Calculated properties

Rb3CuCl5 (space group Ibam) by r2SCAN+rVV10 -> effective density of valence states at 300 K 1.5e+20 per cm³, distance to the next valence band of its spin 0.00 eV, distance to the valence top of the other spin 0.15 eV
trigonal Ag2 Al2 Ca1 Mg1 (space group P-3m1) by r2SCAN -> bulk modulus 58 GPa
Ba3CaTc2O9 (space group P-3m1) by r2SCAN -> mean Bader charge (Ba) 1.59 e, mean Bader charge (Ca) 1.55 e, mean Bader charge (Tc) 2.30 e, mean Bader charge (O) -1.21 e
monoclinic C12HNF10 (space group C2) by r2SCAN+rVV10 -> field gradient Vzz (H) 3.64 ×10²¹ V/m², field gradient's asymmetry (H) 0.23, quadrupole coupling size (H) 0.251 MHz, highest NQR line (H) 0.203 MHz, field gradient Vzz (N) -11.4 ×10²¹ V/m², field gradient's asymmetry (N) 0.24
hexagonal Au7 Pt2 (space group P-62m) by r2SCAN -> interband ε2 (3 eV) 9.8, interband ε2 (5 eV) 5.4
orthorhombic F3 K1 O3 Rb2 W1 (space group Fmm2) by r2SCAN -> volume 18.0 Å³/atom
orthorhombic Ga9 Mn2 Sc3 (space group Immm) by r2SCAN -> nearest neighbours (Ga–Ga) 2.47 Å, nearest neighbours (Mn–Ga) 2.59 Å, nearest neighbours (Sc–Ga) 2.95 Å
tetragonal Au3 Ca2 Si4 Zn1 (space group P-4m2) by r2SCAN -> permittivity at 633 nm (ε1) 3.2, permittivity at 633 nm (ε2) 13